First-principles data

formula & case & theory & remark & result \\
\hline
gaseous HfF(OH)3 & - & PBE0-D3(BJ) & - & permanent electric dipole moment 3.07 D; HOMO level -9.16 eV; calculated HOMO–LUMO gap 8.54 eV; zero-point vibrational correction 101.8 kJ mol⁻¹; standard molar entropy at 298 K 392 J/(mol K); ω of the strongest IR band (harmonic) 4023 1/cm \\
an isolated pair of neutral Co and Hg atoms & lowest electronic state found, positive if the Hg end is positive & scalar-relativistic r2SCAN & - & dipole moment with the atoms 0.8 Å apart 2.74 D; dipole moment with the atoms 0.9 Å apart 3.30 D; dipole moment with the atoms 1 Å apart 2.94 D; dipole moment with the atoms 1.1 Å apart 1.96 D; dipole moment with the atoms 1.2 Å apart 0.23 D; dipole moment with the atoms 1.3 Å apart 1.00 D \\
gaseous Si(CH3)(OCH3)3 & - & ωB97X-D3(BJ) & - & magnitude of the dipole moment 1.27 D \\
gaseous H2O2 & - & PBE0-D3(BJ) & - & dipole moment (magnitude) 1.78 D; HOMO energy -8.29 eV; calculated HOMO-LUMO gap 7.99 eV; vibrational energy at 0 K 71.0 kJ mol⁻¹; standard molar entropy at 298 K 232 J/(mol K) \\
gaseous CrS2 & name: chromium disulfide & ωB97M-V without VV10//ωB97X-D3(BJ) & spin-contaminated & permanent electric dipole moment 3.53 D \\
isolated neutral B–Tl diatomic system & lowest electronic state found, positive when Tl carries the partial positive charge & scalar-relativistic r2SCAN & - & dipole moment with the atoms 1.1 Å apart 0.89 D; dipole moment with the atoms 1.2 Å apart 1.24 D; dipole moment with the atoms 1.3 Å apart 1.47 D; dipole moment with the atoms 1.4 Å apart 1.62 D; dipole moment with the atoms 1.5 Å apart 1.70 D; dipole moment with the atoms 1.6 Å apart 1.76 D \\
isolated neutral Cl–Bi diatomic system & lowest electronic state found, positive when Bi carries the partial positive charge & scalar-relativistic r2SCAN & - & dipole moment with the atoms 0.7 Å apart -1.23 D; dipole moment with the atoms 0.8 Å apart -0.23 D; dipole moment with the atoms 0.9 Å apart -0.14 D; dipole moment with the atoms 1 Å apart -0.59 D; dipole moment with the atoms 1.1 Å apart -1.22 D; dipole moment with the atoms 1.2 Å apart -1.79 D \\
gaseous RuOI & name: iodooxoruthenium & ωB97M-V without VV10//ωB97X-D3(BJ) & a ground state's spin is unsure & permanent electric dipole moment 2.79 D \\
gaseous SbPhCl2 & name: dichloro(phenyl)antimony & ωB97M-V without VV10//ωB97X-D3(BJ) & - & permanent electric dipole moment 3.35 D \\
gaseous Cr(OAc)3 & - & PBE0-D3(BJ) & - & permanent electric dipole moment 0.16 D; HOMO level -7.96 eV; calculated HOMO–LUMO gap 6.73 eV; zero-point vibrational correction 410.5 kJ mol⁻¹; standard molar entropy at 298 K 530 J/(mol K); ω of the strongest IR band (harmonic) 1539 1/cm \\
gaseous TiCl4(AsH3) & - & PBE0-D3(BJ) & - & permanent electric dipole moment 3.54 D; HOMO level -8.19 eV; calculated HOMO–LUMO gap 4.68 eV; zero-point vibrational correction 78.3 kJ mol⁻¹; standard molar entropy at 298 K 441 J/(mol K); ω of the strongest IR band (harmonic) 476 1/cm \\
gaseous IrCl3 & name: iridium trichloride & ωB97M-V without VV10//ωB97X-D3(BJ) & - & permanent electric dipole moment 1.00 D \\
isolated neutral Ga–W diatomic system & lowest electronic state found, positive when W carries the partial positive charge & scalar-relativistic r2SCAN & - & dipole moment with the atoms 1.4 Å apart 2.43 D; dipole moment with the atoms 1.5 Å apart 2.15 D; dipole moment with the atoms 1.6 Å apart 1.82 D; dipole moment with the atoms 1.8 Å apart 1.08 D; dipole moment with the atoms 2 Å apart 1.28 D; dipole moment with the atoms 2.2 Å apart 1.35 D \\
gaseous MoH(O)(SiH3O)Cl2 & - & ωB97X-D3(BJ) & - & magnitude of the dipole moment 2.31 D \\
isolated neutral S–Cr diatomic system & lowest electronic state found, positive when Cr carries the partial positive charge & scalar-relativistic r2SCAN & - & dipole moment with the atoms 1.8 Å apart 3.71 D; dipole moment with the atoms 2 Å apart 4.58 D \\
gaseous GaC12H25N2, the monomer of Ga2(C8H15N2)2(Et)4 (C8H15N2 has SMILES CCC(C)N=C1CCC[N-]1) & from the crystal with space group P21/c, 2 formula units per primitive cell, hypothetical packing copied from the Al analogue & rev-vdW-DF2 & - & dipole moment magnitude 2.23 D; minimum harmonic wave number 38 1/cm \\
gaseous AlMe(NMe3) & name: methyl(trimethylamine)aluminium & ωB97M-V without VV10//ωB97X-D3(BJ) & - & permanent electric dipole moment 4.76 D \\
isolated neutral Si–Mo diatomic system & lowest electronic state found, positive when Mo carries the partial positive charge & scalar-relativistic r2SCAN & - & dipole moment with the atoms 0.5 Å apart 4.83 D; dipole moment with the atoms 0.6 Å apart 5.30 D; dipole moment with the atoms 0.7 Å apart 4.08 D; dipole moment with the atoms 0.8 Å apart 2.47 D; dipole moment with the atoms 0.9 Å apart 1.66 D; dipole moment with the atoms 1 Å apart 1.46 D \\
gaseous Mo(cyclo[C(CHCH3)CHCHCHCHCH])(PhEt) & PhEt: ethylbenzene & ωB97X-D3(BJ) & - & magnitude of the dipole moment 0.64 D \\
gaseous Bi(SH)3 & - & PBE0-D3(BJ) & - & permanent electric dipole moment 2.86 D; HOMO level -7.17 eV; calculated HOMO–LUMO gap 5.47 eV; zero-point vibrational correction 70.8 kJ mol⁻¹; standard molar entropy at 298 K 401 J/(mol K); ω of the strongest IR band (harmonic) 307 1/cm \\
gaseous Ga2(tmeda)(Me)6 & from the crystal with space group P21/c, 2 formula units per primitive cell & rev-vdW-DF2 & - & dipole moment magnitude 0.38 D; minimum harmonic wave number 9 1/cm; average length of the Ga–C bonds 1.997 Å; average length of the Ga–N bonds 2.241 Å \\
gaseous WF5(hmds) & hmds: bis(trimethylsilyl)amido & PBE0-D3(BJ) & - & permanent electric dipole moment 6.16 D; HOMO level -8.31 eV; calculated HOMO–LUMO gap 4.91 eV; zero-point vibrational correction 636.5 kJ mol⁻¹; standard molar entropy at 298 K 651 J/(mol K); ω of the strongest IR band (harmonic) 920 1/cm \\
gaseous HBr & - & ωB97X-D3(BJ) & - & magnitude of the dipole moment 0.95 D \\
isolated neutral Zn–Lu diatomic system & lowest electronic state found, positive when Lu carries the partial positive charge & scalar-relativistic r2SCAN & - & dipole moment with the atoms 0.8 Å apart 4.42 D; dipole moment with the atoms 0.9 Å apart 4.49 D; dipole moment with the atoms 1 Å apart 4.74 D; dipole moment with the atoms 1.1 Å apart 5.00 D; dipole moment with the atoms 1.2 Å apart 2.53 D; dipole moment with the atoms 1.3 Å apart 2.62 D \\